transition-state theory on HSE06-D3(BJ)//r²SCAN+rVV10 with a CCSD(T) cluster correction run on (110) face of silicon capped with chlorine atoms, reaction GeCl2(g) + Cl* → GeCl3* (insertion in a surface bond) at a surface Si atom, surface supercell of 1.25 nm² (remark: not checked against measurements; includes the strain of a crowded layer) finished: log₁₀ of the first-order rate constant for reaction from the adsorbed state, in s⁻¹, at 800 °C = 1.3, log₁₀ of the first-order rate constant for reaction from the adsorbed state, in s⁻¹, at 1000 °C = 3.0
transition-state theory on HSE06-D3(BJ)//r²SCAN+rVV10 run on α-cristobalite SiO2(101) with single silanols (one OH per surface Si) at 4.9 per nm², reaction O-W(NtBu)2(NMe2)* + H2O → O-W(NtBu)2(OH)* + HNMe2 (co-reactant's ligand exchange; following O-H* + W(NtBu)2(NMe2)2 → O-W(NtBu)2(NMe2)* + HNMe2; the grafted W is bonded to one O of the surface), surface supercell of 1.63 nm² (remark: r2SCAN+rVV10 missed its lab check on barriers; the products lie above the transition state) finished: log₁₀ of the first-order rate constant for reaction from the adsorbed state, in s⁻¹, at 300 °C = 6.4, log₁₀ of the first-order rate constant for reaction from the adsorbed state, in s⁻¹, at 400 °C = 7.2
transition-state theory on r²SCAN+rVV10 run on Cl-terminated Si0.5Ge0.5(100)-(2×1) with one Cl per dimer atom, etch step (*Ge)SiCl3 + *Ge-Cl → *Ge-*Ge + SiCl4(g), where the two that stay were already bonded before the step (SiCl4 leaving, with a neighbour's Cl; once the site has reacted with 2 HCl), four-coordinate Si site, Si-Cl = 2.03/2.03/2.04 Å and Si-Ge = 2.43 Å in the initial state, 2.43 Å bond dissociates, 1.22 nm² periodic cell (remark: this method missed its lab check on barriers; includes the strain of a crowded layer; one random arrangement of the alloy) finished: log10(k/s⁻¹) for barrier crossing at 25 °C = -6.4, log10(k/s⁻¹) for barrier crossing at 250 °C = 2.0, log10(k/s⁻¹) for barrier crossing at 600 °C = 6.4